Calculated properties

Crystal & Space group & Case & Functional & Electron affinity [eV] \\
\hline
B4 Gd2 O9 & P$\bar{1}$ & (010) slab, O termination above Gd, from the bulk band edges & DFT (r2SCAN) & 1.61 \\
N6 Sc5 Y1 & C2/m & (111) slab, Sc$_2$N$_2$ termination above YScN$_2$, from the bulk band edges & DFT (r2SCAN) & 3.18 \\